First-principles data

| Compound | Symmetry | Case | Functional | Share of the heat-carrying phonons' scattering that is by four-phonon collisions at 300 K by the Boltzmann equation in r2SCAN [%] | Free path beyond which half of the heat is carried at 300 K by the Boltzmann equation in r2SCAN [nm] |
|---|---|---|---|---|---|
| hexagonal Ta2AuAl3 | P6_3/mmc | temperature: 300 | r²SCAN | 6.0 | 77.9 |
| tetragonal CaCu2Zn9 | I4_1/amd | temperature: 300 | r²SCAN | 10.0 | 18.6 |
| orthorhombic Ba2IrO5 | Pnma | temperature: 300 | r²SCAN+rVV10 | 9.4 | 18.9 |